Computed values

Crystal & Case & Functional & Remark & Initial-state chemical shift of the O 1s binding energy from its mean in the defect-free film [eV] & Change in the atom's initial-state O 1s binding energy on introducing the defect [eV] \\
\hline
amorphous InGaZnO4 of low density (5.24 g/cm³) & O atom (bonded to 1 In and 2 Ga; 2.83 Å from the defect) at an O vacancy holding two H (charge 0; as two H on metals; the missing O was bonded to 2 Ga and 1 Zn; nearest metals Zn at 1.7 Å, Ga at 2.0 Å, Ga at 2.7 Å, Zn at 2.8 Å and Zn at 3.5 Å) & r2SCAN & not checked against measurements; a learned potential made the glass; includes a lasting rearrangement of the glass; with the core hole its sign may differ & 0.07 & 0.09 \\